According to transition-state theory on r2SCAN+rVV10, the etch step (*O)3SiF + HF(g) + H2O(g) → (*O)2SiF2 + *OH + H2O(g) (HF breaking the Si-O back bond, with H2O as the proton's relay; once the site has reacted with 1 HF) on α-quartz SiO₂(0001) (bare, siloxane-bridged surface, no silanols) (lateral cell size: 1.44 nm²) (remark: this method missed its lab check on barriers; the products lie above the transition state) has a log10 of the rate constant in s⁻¹ for reaction from the adsorbed state at 25 °C of 1.5, a log10 of the rate constant in s⁻¹ for reaction from the adsorbed state at 250 °C of 5.6 and a log10 of the rate constant in s⁻¹ for reaction from the adsorbed state at 600 °C of 7.7.